DFT results

DFT-r2SCAN predicts that Si-terminated MnP-type PtSi(001) with a flat, clean surface (cut with its top layer 0.98 Å above the next (Si) layer, primitive surface cell) has a Δd_12 of -22.1 %. DFT-r2SCAN gives an O atom (bonded to 1 In, 1 Ga and 2 Zn; 2.68 Å from the defect) at interstitial H (charge -1; as H on metal; nearest metals Zn at 1.6 Å, In at 2.0 Å, Zn at 3.2 Å, Zn at 3.3 Å and In at 3.7 Å) in a-InGaZnO4 at a low density of 5.53 g/cm³ (remark: not checked against measurements; a learned potential made the glass; usually not the lowest form at this charge; without the cell's charged background, about 0.2 eV higher per unit of positive charge; with the core hole its sign may differ) an initial-state ΔBE(O 1s) vs. the O mean in the defect-free film of 0.17 eV and an initial-state contribution to the O 1s binding energy shift, referenced to the same atom with no defect present of -0.22 eV. PW6B95-D3(BJ)//ωB97X-D3(BJ) gives the abstraction PtCl2(CO)2(g) + SiH3(g) → PtCl(CO)2(g) + SiH3Cl(g) (remark: the same calculation in ωB97M-V missed its lab check on transition metals' reaction enthalpies; strong spin-orbit coupling is left out) a Δ_rH(298 K) of -135.6 kJ mol⁻¹. PBEsol (partly with r²SCAN force constants) + T-matrix and Boltzmann transport gives the point defect Ca_Al in corundum (Al2O3) (q = -1, n_def = 1 × 10²⁰ cm⁻³, no scattering by free carriers) (remark: the same calculation in r2SCAN missed its lab check on dopants that give free carriers; the defect's scattering is probably a little low) a lattice thermal conductivity perpendicular to the c axis at room temperature of 29.7 W/(m·K) and a lattice contribution to the thermal conductivity in the c direction at room temperature of 29.2 W/(m·K). transition-state theory on r²SCAN+rVV10 predicts that a single Ir atom adsorbed on Mo(211) (remark: this method missed its lab check on barriers; the program warned about an electronic state; the slab's magnetism may be an artefact; the prefactor is assumed, and may be tenfold off) has a single-path rate of place exchange between adatom and surface atom at 25 °C of 4.8e-12 s⁻¹, a single-path rate of place exchange between adatom and surface atom at 100 °C of 2.6e-07 s⁻¹, a single-path rate of place exchange between adatom and surface atom at 250 °C of 0.065 s⁻¹ and a single-path rate of place exchange between adatom and surface atom at 400 °C of 64 s⁻¹. CCSD(T)//PBE0-D3(BJ) predicts that the gas-phase reaction WMe6 + NH3 → WMe5(NH2) + CH4 (remark: not checked against measurements) has a ΔH_rxn at 298 K of -92.6 kJ mol⁻¹. DFT-r2SCAN gives vacancy-compensated antipolar Pbca-ZrO2 (6.25 cation% Gd, 6.25 cation% Ga, 3.12% of O sites vacant) (zero stress, one Zr28Gd2Ga2O62 special quasirandom structure (SQS)) (remark: not checked against measurements; 4f levels left out) a calculated E_g (counting any defect levels) of 4.11 eV. ωB97M-V/SMD//B3LYP-D4 predicts that the fifth intermediate in the aqueous cleavage of the Si-N bond of Si(NH2)3-NH2 (a cluster model of silicon nitride) by water (helped by acetic acid) (3 further explicit waters, etchant at 1 mol/L, associative path; at this point: adduct) has a Si-N WBO (bond to leaving group) of 0.47, a central Si atomic charge (IAO) of 1.73 e, an IAO charge on the leaving N of -0.77 e and a new-bond Si–O Wiberg index of 0.70. ωB97M-V//ωB97X-D3(BJ) gives the gas-phase dissociation n-C3F7OCH3⁺ (in loosely held pieces) → CH3OCF2CFCF3 + F⁺ (parent molecule: heptafluoropropyl methyl ether) (remark: not checked against measurements) a ΔE_diss(0 K) of 11.47 eV. r²SCAN+rVV10 predicts that Au on Te's site in free-standing monolayer 2H-MoTe2 (remark: not checked against measurements) has a formation energy when neutral (from fcc Au and solid Te) of 2.49 eV. transition-state theory on optB88-vdW//r²SCAN+rVV10 gives MoF6 adsorbed on a full inhibitor layer of pyridine (bound by pyridine → C5H4N* + ½ H2; 4.7 per nm²), less one molecule per cell, on bare W(110) (1.48 nm² cell) (remark: not checked against measurements; it binds more strongly between the inhibitors; the adsorbed precursor is ionized, so this holds only at about one per cell; with estimated vibrations) an E_a(molecular desorption, 400 °C) in the Arrhenius rate law of 1.79 eV, a log10 k_des (k_des in s⁻¹) for desorption of the intact molecule at 250 °C of -1.9, a log10 k_des (k_des in s⁻¹) for desorption of the intact molecule at 400 °C of 2.0 and a log10 k_des (k_des in s⁻¹) for desorption of the intact molecule at 550 °C of 4.4. r²SCAN+rVV10 gives the reaction Si-O + H2 → Si-H + H-O of one molecule with one Si-O bond in methyl-terminated OSG (SiCOH) with Me/Si ≈ 0.33 (Si30C10O55H30 cell) (at one 1.63 Å bond picked for a low product, with the attacked Si bonded to 3 O and 1 C, and the leaving O to 2 Si at an angle of 145° to the bond, before the molecule comes) (remark: the glass is a bond-switching model) a Bader charge on Si at the site of attack of 3.16 e and an atoms-in-molecules (AIM) net charge of the leaving oxygen of -1.64 e. harmonic transition-state theory on r²SCAN+rVV10//rev-vdW-DF2 gives the reaction NH3* + F* → NH2* + HF* on Al-terminated θ-CuAl2(001) (remark: the same calculation in rev-vdW-DF2 missed its lab check on barriers) a log10 k_fwd (s⁻¹ per site, unit coverages) at 200 °C of -3.3, a log10 k_fwd (s⁻¹ per site, unit coverages) at 300 °C of -0.7, a log10 k_fwd (s⁻¹ per site, unit coverages) at 400 °C of 1.2 and a log10 of the reverse rate coefficient in s⁻¹ per surface site at 300 °C, for unit coverages of the reacting species of 7.9. CCSD(T)//PBE0-D3(BJ) gives the gas-phase reaction SnH3Br → SnH2 + HBr (remark: not checked against measurements) a ΔH‡ (298 K), one step of 188.7 kJ mol⁻¹. r²SCAN-D4//PBE0-D3(BJ) gives the gas-phase reaction InH3(CO) → InH3 + CO (remark: this method missed its lab check) a bond-breaking enthalpy at 298 K of 29.0 kJ mol⁻¹. PBE0-D3(BJ) gives the gas-phase reaction P(tBu)3 → PH(tBu)2 + Me2C=CH2 (remark: not checked against measurements) a ΔH_rxn at 298 K of 42.2 kJ mol⁻¹ and a ΔS_rxn at 298 K and 1 bar of 214 J/(mol K). DFT-HSE06 gives the (V_N–F_O) defect complex in orthorhombic Si2N2O (Cmc21) (charge +1, spin 1/2, about C1 symmetry, nucleus: O with 2 Si at 1.61 to 1.63 Å, 1.61 Å from the atom with the most spin) (remark: this charge is never the stable one) a ¹⁷O HFC principal value A_ii (lowest in magnitude) of -15.1 MHz, a ¹⁷O principal hyperfine coupling constant (middle by magnitude) of -15.7 MHz, a ¹⁷O HFC principal value A_ii (greatest in magnitude) of -34.3 MHz and a core correction A_1c to the ¹⁷O Fermi-contact hyperfine coupling of 4.67 MHz. RPBE ΔSCF on r²SCAN+rVV10 geometries gives a surface Ru atom (bonded to 9 Ru, and to S of the adsorbate; 1.2 Å below the adsorbate-free surface's top heavy atom) beside intact adsorbed MeSH on Ru(0001)-p(2×2)-O (θ = 1/4, hcp sites) (at a coverage of 0.99/nm²) (remark: its lab check passed, but had no case like this) an E_B(Ru 3d5/2) (E_F = 0, calibrated to one experimental line) of 279.68 eV and a Ru 3d5/2 BE shift from the substrate signal of -0.31 eV. r²SCAN+rVV10 predicts that initially clean Ag(111) after adsorption of 3.5 Cl atoms per nm² (cell area 0.86 nm²) has a mean atoms-in-molecules (AIM) charge on added Cl attached to 3 Ag in an fcc hollow of -0.53 e and a mean Cl–Ag bond distance for Cl adsorbed in an fcc hollow and coordinated to 3 Ag of 2.610 Å. RPBE + transition-state theory with r²SCAN vibrations predicts that orthorhombic CaSi (Cmcm) (0.2 at.% Ca-rich) (remark: the same calculation in r2SCAN missed its lab check on diffusion in compounds; a lower path may exist) has a diffusion activation energy Q of Ca in the c direction at 300 °C (net atomic transport, not tracer) of 1.29 eV, a log10 of the mass-transport (non-tracer) diffusion coefficient of Ca along the c axis in cm²/s at 100 °C of -25.9, a log10 of the mass-transport (non-tracer) diffusion coefficient of Ca along the c axis in cm²/s at 300 °C of -19.7 and a log10 of the mass-transport (non-tracer) diffusion coefficient of Ca along the c axis in cm²/s at 400 °C of -18.0. r²SCAN+rVV10 gives the reaction Si-CH3 + H2O → Si-OH + CH4 of one molecule with one Si-CH3 bond in methylated silica glass (SiCOH) with equal numbers of methyl groups and Si atoms (simulation cell Si22C22O33H66) (pre-reactive complex, one typical scissile bond (1.84 Å), attack at Si bearing 3 O and 1 C, leaving-group C attached to 3 H and 1 Si at 109°, 111° and 113° to the scissile bond) (remark: the glass is a bond-switching model) a Si–C distance (attacked atom to leaving atom) of 1.84 Å, a Si···O separation of the attacked centre and the guest molecule's O of 3.59 Å, an O(molecule)–H(transferred) distance of 0.97 Å and a distance d(C–H) between the leaving and transferred atoms of 3.47 Å. DD-r²SCAN gives the point defect Pt_i in wurtzite GaN (spin state with total moment 0 μB for defect charge +2 and 1 μB for defect charge +1) (remark: a lower electronic state was found; such values missed their lab check) an emission bandwidth at 0 K for electron capture by a center of charge +2 of 0.29 eV. scalar-relativistic LDA predicts that a neutral Ni atom interacting with a neutral Tl atom in vacuum (lowest electronic state found, relative to the separated-atom limit) (remark: not checked against measurements; lacks spin-orbit coupling, which matters here) has an energy relative to the separated atoms at R = 1 Å of 182.3 eV, an energy relative to the separated atoms at R = 1.1 Å of 115.8 eV, an energy relative to the separated atoms at R = 1.2 Å of 73.06 eV, an energy relative to the separated atoms at R = 1.3 Å of 45.69 eV, an energy relative to the separated atoms at R = 1.4 Å of 28.03 eV and an energy relative to the separated atoms at R = 1.5 Å of 16.47 eV. rev-vdW-DF2 predicts that Al(CH3CH(CH2)CH3)2Cl adsorbed on Al-terminated Al3Ta(110) (remark: a pose with a barely broken bond is lower; some starts fell apart, so it may be short-lived) has an internal Al-Cl bond length of the adsorbate of 2.40 Å. rev-vdW-DF2 gives SiCl3CH2CHCH2(a) → SiCl2CH2CHCH2(a) + Cl(a) on CoSi(100)-Co/Si (remark: this method missed its lab check; DFT didn't follow the whole path) a transition-state level on the energy profile, with the gas-phase reactant as zero of -1.38 eV. HSE06 at r²SCAN's lattice predicts that C on O's site next to Ti on Zr's site in monoclinic ZrO2 (P21/c) (charge -2, at a 4-fold site of O, C1 symmetry) (remark: the structure may be metastable in r2SCAN) has a C–Ti bond length at the defect of 1.859 Å. ωB97X-D3(BJ) predicts that the product complex of the gas-phase protolysis Ir(MeCp)(cod) + HI → Ir(cod)I + MeCpH (singlet; MeCpH: 1-methylcyclopentadiene, cod: 1,5-cyclooctadiene) has a H-C bond distance (bond that forms during the reaction) of 1.10 Å and a Mayer bond order of the new H–C bond made by the reaction of 0.95. DFT-r2SCAN predicts that an ordered substitutional alloy with As occupying 1/16 of the Si sites in Si (Fd-3m) (F-43m Si15As cell, zero net charge, (111)[11-2] shear deformation with all other strains free to relax) has a shear force per unit deformed area at 38.5% shear strain of 8.69 GPa, a shear force per unit deformed area at 42% shear strain of 8.65 GPa, a shear force per unit deformed area at 45.5% shear strain of 8.63 GPa and a shear force per unit deformed area at 49% shear strain of 7.79 GPa. HSE06 on r²SCAN geometries gives heavily doped InAs (F-43m) with 3.7% substitution of As by S ([S] = 6.6×10²⁰ cm⁻³) (periodic dopant array, charge state q = 0, cell fixed to the undoped r2SCAN+rVV10 lattice, no SOC) (remark: this method missed its lab check; the sampled k-points may miss some valleys) an electron effective mass from the plasma frequency of 0.239 m0 and a bare free-carrier plasmon energy of 1.95 eV. r²SCAN-D4/SMD//B3LYP-D4 with 12 explicit outer waters gives the complexation reaction [In(H2O)6]³⁺ + C2H7NO = [In(C2H7NO)(H2O)4]³⁺ + 2 H2O in water (ligand, in any protonation state: ethanolamine) (remark: the same calculation in ωB97M-V/SMD missed its lab check; the method's mean absolute error on like measurements is 1.9 log units; a structure keeps a stray imaginary mode) a log10 of the stability constant at 25 °C of 4.8. LDA on r²SCAN+rVV10 geometries gives a shorted capacitor of wurtzite GaN (0001) between N-ended HfN(111) electrodes (8 cation planes thick, rock-salt HfN strained to fit the film, abrupt single-domain model) (remark: the same calculation in HSE06 missed its lab check; an electrode reconstructed; sensitive to the k-mesh; a band edge is near the Fermi level in r2SCAN+rVV10, so carriers may spill into the film; in GaN, electron barriers came out too high and hole barriers too low) an n-type SBH (polarization away from the interface) of 0.10 eV, an n-type SBH (polarization into the interface) of 0.43 eV, a φ_Bp at the interface where P points from the electrode into the film of 1.86 eV and a p-type Schottky barrier with polarisation pointing towards the interface of 1.53 eV. RPBE//rev-vdW-DF2 gives the reaction Ti(N(CH3)2)2Cl2(g) + 4 SiHCl3(g) → TiSi2(s) + 2 SiCl4(g) + 2 CH3NCH2(g) + 6 HCl(g) (remark: this method missed its lab check, putting depositions too far uphill) an electronic contribution to the reaction energy of 7.09 eV, a Gibbs reaction energy at 200 °C, all gases at 1 bar each of 3.70 eV, a Gibbs reaction energy at 300 °C, all gases at 1 bar each of 3.08 eV and a Gibbs reaction energy at 400 °C, all gases at 1 bar each of 2.46 eV.